{"compound": "TbPdIn", "space_group": "P-62m", "method": "DFT (r2SCAN)", "E_f [eV per atom]": -0.9}
{"compound": "tetragonal potassium trifluorochromate(II)", "method": "r²SCAN+U", "E_f [eV per atom]": -2.9}